Computed values

When hydrolytic cleavage of the silicon–nitrogen bond of the SiBN model compound Si(NH2)3-NHBH2 facilitated by aqueous H3PO4 (3 further explicit waters, etchant at 1 mol/L) is calculated with ωB97M-V/C-PCM//B3LYP-D4 (remark: this method missed its lab check), the free energy of the pre-reaction complex with respect to the isolated reactants at 25 °C is 0.9 kJ/mol and the product-complex free energy at 25 °C, referenced to the free reactants is -75.2 kJ/mol.